Calculated properties

Q: What does HISS give for neutral ruthenium on the iridium site (RuIr) in SrRuIrGa2 intermetallic [I-4m2, No. 119] (25-atom cell)?
A: The density of states within about 0.4 eV of the Fermi level is 0.590 states/eV per atom.

Q: What does r2SCAN+D3(BJ)-ATM give for a substitutional tin impurity at the gallium site (SnGa) (14-fold site) in ScRuGa3 intermetallic [Pm-3m, No. 221] (1 in 18)?
A: The density of states within about 0.4 eV of the Fermi level is 0.325 states/eV per atom.

Task: estimate the DFT (LDA) result for a substitutional gallium impurity at the aluminum site (GaAl) (site 2 of 3) in InAl3N2P2 [P3m1, No. 156] (1 in 12).
Answer: density of states within about 0.4 eV of the Fermi level 0.105 states/eV per atom

Task: estimate the DFT-PBEsol result for a substitutional sodium impurity at the silicon site (NaSi) in TaSi2 (tantalum silicide) [P3112, No. 151] (1 in 18).
Answer: density of states within about 0.4 eV of the Fermi level 0.300 states/eV per atom

Q: What does DFT-PBEsol give for a substitutional zinc impurity at the gallium site (ZnGa) (next to 6 Ga, 1 Pd and 7 Ru) in Ru5PdGa6 intermetallic [C2/m, No. 12] (1 in 12)?
A: The density of states within about 0.4 eV of the Fermi level is 0.695 states/eV per atom.

Task: estimate the DFT-PBEsol result for the neutral palladium vacancy (VPd) (next to 2 Si) in Pd5Si (palladium silicide) [Cmcm, No. 63] (36-atom cell).
Answer: density of states within about 0.4 eV of the Fermi level 0.727 states/eV per atom

Q: What does rev-vdW-DF2 give for Cd substituting for Al in YPt2Al3 [P6/mmm] (1 in 18)?
A: The density of states within about 0.4 eV of the Fermi level is 0.408 states/eV per atom.

Task: estimate the DFT-r2SCAN result for a substitutional gallium impurity at the beryllium site (GaBe) in Be2Hf intermetallic [P6/mmm, No. 191] (1 in 24).
Answer: density of states within about 0.4 eV of the Fermi level 0.492 states/eV per atom